Calculated properties

Compound  Space group  Method  Rigidity modulus [GPa]  Young's modulus of elasticity [GPa]
LiSc6HfTa2C6Cl6  C2/m  r2SCAN  55  133
SrMn3P4O14  P21/c, #14  r²SCAN+U  44  112